## quartz-type BeF<sub>2</sub> [P3<sub>1</sub>21], Ga-on-Be substitution, 1 of 9 replaced
GGA-PBE results
remark: doubtful
relative change in volume per atom: 8.141 %